First-principles data

Zr3IrRhAuZn3 (P3); hybrid DFT (HSE06); average DOS within approximately ±0.4 eV of the Fermi level 0.503 states/eV per atom
SnPd$_2$BaSb (No. 2); DFT (r2SCAN); average DOS within approximately ±0.4 eV of the Fermi level 0.501 states/eV per atom
half-Heusler BiNiZr; hybrid DFT (HSE06); average DOS within approximately ±0.4 eV of the Fermi level 0.432 states/eV per atom
V3B2 (P4/mbm), Ir substituting for V (12-fold site), 1 in 18; DFT (r2SCAN); average DOS within approximately ±0.4 eV of the Fermi level 0.406 states/eV per atom
Ta2WMoSe8 (P1); optB88-vdW (remark: doubtful: the cells may differ in a second way, such as a distortion that only some of them made, so their differences needn't come from the stated change); average DOS within approximately ±0.4 eV of the Fermi level 0.510 states/eV per atom
AgRhMg$_5$ (No. 123), lead-for-silver substitution ($\mathrm{Pb_{Ag}}$), 1 in 4; DFT (r2SCAN); average DOS within approximately ±0.4 eV of the Fermi level 0.379 states/eV per atom
Zn$_2$ZrSc (No. 123), neutral antisite scandium on the zinc sublattice ($\mathrm{Sc_{Zn}}$), 32-atom cell; DFT-PBEsol; average DOS within approximately ±0.4 eV of the Fermi level 0.911 states/eV per atom
GeS (germanium monosulfide) (No. 38); r2SCAN+rVV10; average DOS within approximately ±0.4 eV of the Fermi level 0.064 states/eV per atom
PtRh$_2$Zr$_5$ (No. 69), silver-for-rhodium substitution ($\mathrm{Ag_{Rh}}$), 1 in 8; r2SCAN+rVV10; average DOS within approximately ±0.4 eV of the Fermi level 1.018 states/eV per atom
NiPdCo$_3$ (No. 160), iron-for-cobalt substitution ($\mathrm{Fe_{Co}}$) (next to 9 Co and 3 Ni), 8.33% Fe; DFT (r2SCAN); average DOS within approximately ±0.4 eV of the Fermi level 0.885 states/eV per atom; spin polarization ratio near the Fermi energy -65.21 %; highest spin moment of any atom 3.080 μ_B
In$_2$La$_6$C (No. 225), cadmium-for-indium substitution ($\mathrm{Cd_{In}}$), 1 in 8; DFT-PBEsol; average DOS within approximately ±0.4 eV of the Fermi level 1.027 states/eV per atom
NiInAg$_2$F$_8$ (No. 10), neutral antisite indium on the silver sublattice ($\mathrm{In_{Ag}}$), 24-atom cell; r2SCAN+rVV10; average DOS within approximately ±0.4 eV of the Fermi level 0.018 states/eV per atom; net magnetic moment of the simulation cell (spin only) 4.002 μ_B; highest spin moment of any atom 1.767 μ_B
In$_4$MnMgSe$_8$ (No. 160), phosphorus-for-selenium substitution ($\mathrm{P_{Se}}$) (next to 4 In), 1 in 16; DFT (LDA) (remark: not the ground state); average DOS within approximately ±0.4 eV of the Fermi level 0.170 states/eV per atom; spin polarization ratio near the Fermi energy 79.13 %; net magnetic moment of the simulation cell (spin only) 8.931 μ_B; highest spin moment of any atom 4.388 μ_B
La2Ir4Ge3Si (C222), Zn substituting for Ge (4-fold site), 1 in 9; vdW-DF-cx; average DOS within approximately ±0.4 eV of the Fermi level 0.551 states/eV per atom
Sn$_3$Ti$_5$ (No. 193), lead-for-tin substitution ($\mathrm{Pb_{Sn}}$), 1 in 12; DFT (r2SCAN); average DOS within approximately ±0.4 eV of the Fermi level 0.839 states/eV per atom
Ra2LuMoO6 (I4/mmm); MS2; average DOS within approximately ±0.4 eV of the Fermi level 0.408 states/eV per atom
Sn2Si9C (P3m1), Co substituting for Si (site 6 of 9), 1 in 27; DFT (r2SCAN); average DOS within approximately ±0.4 eV of the Fermi level 0.194 states/eV per atom
AlAg$_2$Ca$_5$ (No. 69); DFT-PBEsol; average DOS within approximately ±0.4 eV of the Fermi level 0.695 states/eV per atom
Cu$_4$Ni$_2$Ca (No. 139), gold-for-nickel substitution ($\mathrm{Au_{Ni}}$), 1 in 8; hybrid DFT (HSE06); average DOS within approximately ±0.4 eV of the Fermi level 0.321 states/eV per atom
Nb$_3$Si$_2$ (No. 127), tin-for-silicon substitution ($\mathrm{Sn_{Si}}$), 1 in 12; DFT-PBEsol; average DOS within approximately ±0.4 eV of the Fermi level 0.594 states/eV per atom
TaMo2CN2 (P-6m2); r2SCAN+SOC; average DOS within approximately ±0.4 eV of the Fermi level 0.296 states/eV per atom
Au$_2$YMg (No. 123); WC; average DOS within approximately ±0.4 eV of the Fermi level 0.524 states/eV per atom
V$_2$W$_2$S$_5$Te$_3$ (No. 6), neutral vacancy on the tungsten sublattice ($\mathrm{v_{W}}$) (4-fold site), 24-atom cell; DFT (LDA); average DOS within approximately ±0.4 eV of the Fermi level 0.570 states/eV per atom
Rh$_3$Y$_2$Si (No. 194), neutral antisite rhodium on the yttrium sublattice ($\mathrm{Rh_{Y}}$), 36-atom cell; hybrid DFT (HSE06); average DOS within approximately ±0.4 eV of the Fermi level 0.438 states/eV per atom